DFT results

Within DFT (r2SCAN), Mo self-diffusion along the Σ7 (321)[-111] symmetric tilt grain boundary in bcc Mo (remark: this method missed its lab check) is found to have an E_m of the Mo vacancy along [1̄11] of 1.20 eV, an E_m of the Mo vacancy along [14̄5] of 1.63 eV, a migration energy of the Mo self-interstitial atom (SIA) in the [1̄11] direction of 0.54 eV and a migration energy of the Mo self-interstitial atom (SIA) in the [14̄5] direction of 2.01 eV.

A knocked-on aluminum atom in Al₂O₃ (aluminum oxide) (corundum, CN = 6 (O), 190 atoms, 0 K, PKA direction [1 -0.81 -0.19 -0.49], 39° off a PKA-to-ligand vector, impact parameter b = 0.7 Å to Al 3.1 Å ahead) was studied in r²SCAN molecular dynamics (remark: this method missed its lab check in oxides; from the kinematics of one head-on collision with a free atom), where its kinematic threshold energy E_th of incident Xe ions for any lasting lattice damage equals 95.1 eV and its minimum electron kinetic energy to reach the recoil threshold for any residual lattice damage equals 457 keV.

The reaction SiMe3(NMe2) → SiMe3* + NMe2* (dissociative adsorption) on uncovered TiN(100) surface (1.16 nm² surface cell) was studied in RPBE//r²SCAN+rVV10 (remark: r2SCAN+rVV10 missed its lab check on barriers; a lower path may exist; its electronic state is in doubt), where its activation barrier from the adsorbed state equals 1.52 eV, its TS energy vs. separated reactants equals 2.20 eV, its ΔE‡_rev equals 0.42 eV and its energetic span δE, max(E_j − E_i) with state j after state i equals 2.20 eV.

Within ωB97M-V/SMD//B3LYP-D4, the aqueous cleavage of the Al-O bond of Al(OH)2(H2O)-OAl(OH)2(H2O) (a cluster model of Al2O3) by H3PO4 (3 further explicit waters, etchant at 1 mol/L, a path on which the metal first binds the new group) (remark: this method missed its lab check; includes the metal's uptake of water; the metal may hold too few waters; forms with a further bridge, which can be much lower, were left out) is found to have a Gibbs free energy of the reactant complex relative to the separated reactants at 25 °C of -14.5 kJ/mol, a Gibbs free energy of the first transition state (Al-O bond formation) relative to the separated reactants at 25 °C of 10.1 kJ/mol, a relative free energy of the pre-cleavage intermediate carrying a new non-aqua ligand on the metal (25 °C, sum of isolated reactants set to zero) of -60.3 kJ/mol, a G(TS2) − G(separated reactants) for the Al–O bond-breaking step at 25 °C of -8.6 kJ/mol and a relative Gibbs energy of the post-reaction complex (25 °C, separated reactants as zero) of -33.2 kJ/mol.

Within HSE06 on r²SCAN geometries, an H atom (neighbours Ga at 1.59 Å (which has 3 O); nearest O at 2.72 and 2.75 Å) at an O vacancy holding one H (charge -1; as H on metal; the missing O was bonded to 2 In, 1 Ga and 1 Zn; nearest metals Ga at 1.7 Å, Zn at 2.6 Å, In at 2.6 Å, In at 3.0 Å and Zn at 3.4 Å) in a-InGaZnO₄ (low density, 4.75 g/cc) (remark: such values missed their lab check, which had only other elements; a learned potential made the glass; it may ionize in a larger cell; metals trap two of the electrons, and in HSE06 such forms are almost never as stable as charge +1; includes a lasting rearrangement of the glass) is found to have an electric quadrupole coupling constant C_Q of the ²H nucleus of 0.071 MHz and a η (EFG) of 0.06.

the reaction Ru(PhEt)(chd)* → Ru(cyclo[C(CHCH3)CHCHCHCHCH])(chd)* + H* on Ru(0001) precovered with 10.1 H per nm² (1.59 nm² cell, PhEt: ethylbenzene, chd: 1,3-cyclohexadiene) was studied in RPBE//rev-vdW-DF2 (remark: the search may have missed a lower arrangement of the layer; any barrier to entering the layer is left out), where its transition-state energy referenced to the vapour-phase reactant equals 1.30 eV.

CH4 adsorbed on α-quartz SiO2(0001) with 9.7 geminal silanols per nm² (coverage 0.70 per nm², intact) was studied in HSE06-D3//r²SCAN+rVV10 (remark: the same calculation in r2SCAN+rVV10 missed its lab check), where its ΔE_ads (negative means binding) equals -0.13 eV.

Within DFT (r2SCAN), MnP-type NiSi(010) with 7 H/nm² at its interface with another MnP-type NiSi(010) (bottom layer named first, in-plane close-packed directions parallel) (remark: an idealized interface; a lower structure may exist) is found to have a Bader net charge per nm² of interface, H of -2.1 e/nm².

Within r²SCAN with HSE06 band edges, Cl on P's site in zinc-blende AlP [F-43m] is found to have a highest stable charge state of 2 e and a lower end of the stable charge-state range of 0.00 e.

Within harmonic transition-state theory on optB88-vdW//rev-vdW-DF2, the reaction cyclo[CH(O)CHCHCHCH]* → (Cp)* + O* on W(110) (remark: the same calculation in rev-vdW-DF2 missed its lab check on barriers) is found to have a log10 of the forward rate constant in s⁻¹ at 200 °C of 11.4, a log10 of the forward rate constant in s⁻¹ at 300 °C of 11.8, a log10 of the forward rate constant in s⁻¹ at 400 °C of 12.0 and a log10(k_rev/s⁻¹) at 300 °C, per site at unit coverages of -2.3.

The reaction [C2H5O]* + HfCl4 → Cl* + [C2H5O]HfCl3 at a full inhibitor layer of ethanol (bound by EtOH + OH* → C2H5O* + H2O; 5.9 per nm²), less one molecule per cell, on amorphous HfO2 with 6.7 OH per nm² (1.19 nm² cell) was studied in r²SCAN+rVV10 (remark: not checked against measurements; from a constrained structure, not a true saddle; one patch of a glass that a learned potential made; the top may be a constrained point on the way into the layer), where its apparent activation energy relative to the separated reactants equals -0.48 eV.

Within PBEsol + spin-orbit coupling + Landauer transport, the (0001) twin boundary in WC-type WC (remark: the same calculation in r2SCAN missed its lab check on pure metals' clean boundaries) is found to have an AR of 16.6 fΩ m², a mean probability of electron backscattering at the interface of 79.1 % and an area-normalised Landauer conductance, G/A of 0.04759 ×10¹⁵ S/m².

the C atom at the coherent Rh/Ru interface with Rh(111) ∥ Ru(0001) (interfacial solute density of one atom per 0.75 nm², 1:1 surface cells in coincidence at 0°, ruthenium layer strained by -0.6% and -0.6%) was studied in DFT (r2SCAN) (remark: this method missed its lab check; an idealized interface, with no sites tried inside the Ru; the host has moments that may be an artifact; the conductor would break within itself first), where its Rice-Wang embrittlement energy per solute atom, signed negative for embrittlers and positive for cohesion enhancers, solute ending up on the Ru fracture surface equals -0.89 eV and its ΔW_sep (solute on the Ru fracture surface) equals -0.19 J/m^2.

Within rev-vdW-DF2, the band of the P-H stretch of PH2 bonded to Si (2 modes per cell) at the reacting site after the step PH3(g) → PH2* + H* (at the two atoms of one dimer (bare Si and bare Ge)) on silicon (001) (clean, 2x1 reconstruction) (cell area 2.4 nm²) (remark: the product may have lower forms) is found to have a harmonic vibrational frequency (intensity-weighted average) of 2257 1/cm.

the cleavage of the Si–O bond in the borosilicate glass model cluster Si(OH)₃-OB(OH)₂ by aqueous HF (extra explicit waters: 3, etchant: 1 M, mechanism: associative) was studied in r²SCAN-D4/SMD//B3LYP-D4 (remark: this method missed its lab check; in ωB97M-V/SMD it lies below a neighboring minimum, so is no barrier from that side), where its Gibbs free energy of the second transition state (H transfer) relative to the separated reactants at 25 °C equals 19.1 kJ/mol and its ΔG‡ for Si-O bond cleavage via TS3 measured from the separated reactants at 25 °C equals 28.2 kJ/mol.

Within hybrid DFT (HSE06), C_i near the SiO₂/4H-SiC interface, polar (0001) and (000-1) faces (2.4 Å into the 4H-SiC from interface 2, the C face, (000-1), of 4H-SiC against SiO2, bonded to 2 C at charge +2, bonded to 2 C + 2 Si at charge -2) (remark: one site in one model; this method missed its lab check) is found to have a defect effective U parameter centered on charge state +1 of 0.23 eV, a defect effective U parameter centered on charge state 0 of 1.48 eV and a defect effective U parameter centered on charge state -1 of 0.44 eV.

Within hybrid DFT (HSE06), gold on the aluminum site (Au_Al) in AlN (aluminum nitride) (remark: spin-orbit coupling matters here, and is left out; less sure for a partly filled d or f shell; the host's gap may be too narrow) is found to have a (0/+1) charge transition level above the VBM of 1.17 eV, a (0/+1) charge transition level below the CBM of 4.43 eV, a (−1/0) charge transition level above the VBM of 1.95 eV, a (−1/0) charge transition level below the CBM of 3.65 eV, a (−2/−1) charge transition level above the VBM of 2.76 eV and a (−2/−1) charge transition level below the CBM of 2.84 eV.

*SiClN(CH₃)₂ → *SiN(CH₃)₂ + *Cl on NbSi₂(101̄2) (Si-terminated) was studied in rev-vdW-DF2 (remark: not checked against measurements), where its energy change of the surface reaction, each species adsorbed on its own equals -0.29 eV.

Within r²SCAN + spin-orbit coupling + Boltzmann transport with a constant relaxation time, orthorhombic Pd₃B [Pnma] (structure optimized with r2SCAN, axes chosen so that b > a > c) (remark: the same calculation in r2SCAN missed its lab check on Hall coefficients for a constant mean free path) is found to have a weak-field ordinary Hall coefficient at 295 K with the magnetic field along the a axis of 0.645 ×10⁻¹⁰ m³/C, a low-field ordinary Hall constant at 295 K for a field applied along the b direction (positive if hole-like) of 0.559 ×10⁻¹⁰ m³/C, a low-field ordinary Hall coefficient R_H at 295 K for B ∥ c of -4.72 ×10⁻¹⁰ m³/C and an ordinary Hall effect (OHE) coefficient averaged over orientations at 295 K (weak field, negative for electrons) of -1.17 ×10⁻¹⁰ m³/C.

Within r²SCAN+rVV10//rev-vdW-DF2, CH₂CHCH on Ir(111) (remark: the same calculation in rev-vdW-DF2 missed its lab check) is found to have a formation energy referenced to gas-phase CH₄ and H₂ of 2.11 eV.

Within r²SCAN+rVV10, the reaction [C4H9S]* + MoO2Cl2 → Cl* + [C4H9S]MoO2Cl at a full inhibitor layer of butanethiol (bound by BuSH → C4H9S* + ½ H2; 6.1 per nm²) on clean (0001) facet of Co (1.47 nm² supercell) (remark: not checked against measurements; from a constrained structure, not a true saddle; the top may be a constrained point on the way into the layer) is found to have an apparent activation energy relative to the separated reactants of 1.80 eV.

niobium tin carbide MAX phase was studied in RPBE (remark: not checked against measurements), where its G/A (ballistic) across (0001) equals 0.453 ×10¹⁵ S/m², its G/A (ballistic) across (101̄0) equals 0.733 ×10¹⁵ S/m², its G/A (ballistic) across (112̄0) equals 0.723 ×10¹⁵ S/m², its G/A (ballistic) across (101̄1) equals 0.726 ×10¹⁵ S/m² and its direction-averaged specific Sharvin conductance equals 0.659 ×10¹⁵ S/m².

the gas-phase ion-pair formation e⁻ + V(OMe)3 → V(OMe)2⁺ + OCH3⁻ + e⁻ was studied in r²SCAN-D4//ωB97X-D3(BJ) (remark: not checked against measurements), where its E_th (thermochemical, 0 K) equals 9.19 eV.

Within PBE0-D3(BJ)//ωB97X-D3(BJ), the gas-phase dissociative ionization e⁻ + SiMe2(OMe)2 → SiMe(OMe)2 + CH3⁺ + 2 e⁻ (remark: not checked against measurements) is found to have an E_th (thermochemical, 0 K) of 13.91 eV.

Within DFT (r2SCAN), orthorhombic Li₄La₃Ge₄ [Immm] (r2SCAN-optimized geometry with lattice parameters a < b < c) is found to have a ρ₀λ product along a (constant mean free path approximation) of 23.2 ×10⁻¹⁶ Ω m², a b-axis ρ₀λ figure of merit in the constant-mean-free-path approximation of 59.1 ×10⁻¹⁶ Ω m², a ρλ along the c axis at constant λ of 40.2 ×10⁻¹⁶ Ω m² and a ρ×λ figure of merit (constant mean free path, from the isotropic average of the conductivity tensor) of 35.3 ×10⁻¹⁶ Ω m².

monoclinic (P21/c) ZrO2 with La on 6.25% of the cation sites and compensating vacancies on 1.56% of the O sites (clamped to the polar phase's (001) plane at +2% biaxial strain, in its own lowest orientation, one quasi-random Zr30La2O63 cell) was studied in DFT (LDA) (remark: not checked against measurements), where its mean static relative permittivity at constant strain equals 20.6, its static permittivity normal to the film at fixed strain, with its long axis in the film's plane and its twofold axis in the film's plane equals 24.0, its mean high-frequency relative permittivity equals 5.23, its smallest principal value of ε_r^S (static) equals 17.4, its middle eigenvalue of the static dielectric tensor at fixed strain equals 20.4 and its largest principal static dielectric constant at fixed strain equals 24.1.

Within HSE06 on r²SCAN geometries, an O atom (bonded to 1 In, 1 Ga and 2 Zn at 1.90 to 2.21 Å) in amorphous oxide with a metal composition of In:Ga:Zn = 2:2:1 (quenched structure 6, no defects) (remark: such values missed their lab check; a learned potential made the glass) is found to have a nuclear quadrupole coupling constant C_Q of ¹⁷O of 3.02 MHz.

Within r²SCAN molecular dynamics, the recoil ejection of OH from the surface of 4H-SiC(0001), with one OH on each top Si atom (kick along the outward normal to the group OH as a whole, which has 1 O-Si bond to the surface and whose O lies 0.41 Å below the highest atom, 0.98 nm² cell at 0 K, one trajectory after a recoil of 6.957 eV) is found to have an OH height at 6.34 fs relative to its initial position of 0.53 Å, an OH height at 13.87 fs relative to its initial position of 1.05 Å, an OH height at 22.73 fs relative to its initial position of 1.53 Å, an OH height at 33.23 fs relative to its initial position of 2.00 Å, an OH height at 46.73 fs relative to its initial position of 2.52 Å and an OH height at 61.73 fs relative to its initial position of 3.04 Å.

Within r²SCAN+rVV10, one yttrium atom on a free-standing, defect-free graphene sheet (remark: not checked against measurements; assumes that the spin changes freely) is found to have a ΔE‡ for passage through the sheet, relative to the landing site of 8.83 eV.

the elementary step Ti(CH₃C(CH₂)CH₃)F₃* → TiF₃* + CH₃C(CH₂)CH₃* over γ-TiAl(110) with Al termination was studied in rev-vdW-DF2 (remark: this method missed its lab check), where its activation energy from the adsorbed reactant equals 0.79 eV.

the gas-phase dissociation TeH(vinyl)⁺ → Te(vinyl)⁺ + H was studied in ωB97M-V//ωB97X-D3(BJ) (remark: not checked against measurements), where its ΔE_diss(0 K) equals 2.72 eV.

Within ωB97M-V//ωB97X-D3(BJ), gaseous GeF4(SMe2) (name: (dimethyl sulfide)tetrafluorogermanium) is found to have a cation ΔE_relax (neutral geometry → loosely bound fragments) of -1.63 eV.